Simulation summary

Calculations on kesterite-type ZnCu₂GeTe₄ (+2% uniaxial strain along [100]) with hybrid DFT (HSE06) yield a theoretical smallest direct gap of 0.694 eV.
Calculations on orthorhombic Zr₂Ba₂AsP (Imma) with r2SCAN+rVV10 yield a density of states within about 0.4 eV of the Fermi level of 0.745 states/eV per atom.
Calculations on trigonal InSrP (P3m1) with DFT (PBEsol) yield a hole mass (harmonic mean over directions) of 0.248 m_e, a shear modulus (Hill average) of 25.99 GPa, a Young's modulus (Hill average) of 64.74 GPa, an elastic constant C11 of 86.43 GPa and an elastic constant C12 of 23.40 GPa.
Calculations on Ta2CSi (Pmc21) with PET-MAD-S 1.6 (machine-learned potential) yield an energy of formation of -0.23 eV per atom.
Calculations on RbYS2 (P63/mmc) (+2.25% biaxial strain in the (10-10) plane) with WC yield a lowest optical phonon at the zone centre (negative if imaginary) of 42.21 cm⁻¹.
With SCAN+rVV10, we obtain for trigonal WVSe₂Te₂ (P3m1) a largest spin moment on one atom of 1.141 μB.
Calculations on rhombohedral Ag₃PtTa₂ (R3̄m) with r2SCAN-L yield a density of states within about 0.2 eV of the Fermi level of 1.291 states/eV per atom.
Calculations on tetragonal Zn₄BeS₅ (I4̄m2) with DFT (r2SCAN) yield a lowest optical phonon at the zone centre (negative if imaginary) of 73.04 cm⁻¹, a mean lattice thermal conductivity at 300 K of 20.71 W/(m K), a lattice thermal conductivity across the c axis at 300 K of 23.07 W/(m K) and a mean lattice thermal conductivity at 300 K with a single isotope of each element of 21.96 W/(m K).